Computed values

compound & space group & functional & remark & result \\
\hline
HfSeS & C2/m & DFT-HSE06 & - & calculated layer band gap 1.40 eV \\
Nd2(C3H2O6)3·6H2O & R32 & DFT-HSE06 & 4f levels left out & calculated layer band gap 5.90 eV \\
Y2CBr2 & R-3m & r2SCAN+rVV10 & - & calculated layer band gap 1.18 eV; calculated layer least direct gap 1.22 eV \\
C32H28Co3N6O10 & P-1 & DFT-HSE06 & - & calculated layer band gap 2.91 eV \\
C16H20Mo6N6NiO22 & P-1, #2 & DFT-HSE06 & - & calculated layer band gap 3.49 eV \\
C12H8CdN10S2 & Aea2, #41 & DFT-HSE06 & - & calculated layer band gap 3.19 eV \\
C6H5AgN2O2S & P2_1/c, #14 & DFT-HSE06 & - & calculated layer band gap 3.42 eV \\
zirconium dichloride & R3m, #160 & r2SCAN+rVV10 & - & calculated layer band gap 1.19 eV; calculated layer least direct gap 1.79 eV \\
Nb2Te6I & P21/c & DFT-HSE06 & - & calculated layer band gap 1.30 eV \\
C12H10Li2N4O10 & P21/m & DFT-HSE06 & - & calculated layer band gap 4.12 eV \\
YPSe3S & P-1, #2 & DFT-HSE06 & - & calculated layer band gap 2.40 eV \\
LiTl(IO3)4 & P-1, #2 & DFT-HSE06 & - & calculated layer band gap 3.87 eV \\
boron sulfide & R-3c, #167 & DFT-HSE06 & - & calculated layer band gap 2.84 eV \\
yttrium thiophosphate & C2/m, #12 & DFT-HSE06 & - & calculated layer band gap 2.85 eV \\
In2HfF6 & C2/m, #12 & DFT-HSE06 & - & calculated layer band gap 4.53 eV \\
BiPaS4 & P2/m, #10 & r2SCAN+rVV10 & - & calculated layer band gap 1.83 eV; calculated layer least direct gap 1.95 eV; calculated layer band gap with spin-orbit coupling 1.64 eV \\
ordered Ba0.5Sr1.5Pt & C2/m, #12 & r2SCAN+rVV10 & - & calculated layer band gap 0.00 eV \\
silicon monoselenide & Cmc2_1, #36 & DFT-HSE06 & - & calculated layer band gap 1.24 eV \\
KPb2(CO3)2F & P63/mmc & DFT-HSE06 & - & calculated layer band gap 4.42 eV \\
Cr2TiTe6 & C2/m, #12 & r2SCAN+rVV10 & - & calculated layer band gap 0.00 eV \\
LiYI4 & P2/m & DFT-HSE06 & - & calculated layer band gap 3.23 eV \\
C & R-3m & r2SCAN+rVV10 & - & calculated layer band gap 0.96 eV; calculated layer least direct gap 1.08 eV \\
PdGeSe4 & P2/m, #10 & DFT-HSE06 & - & calculated layer band gap 1.00 eV \\
chromium disulfide & P6_3/mmc, #194 & DFT-HSE06 & - & calculated layer band gap 1.17 eV \\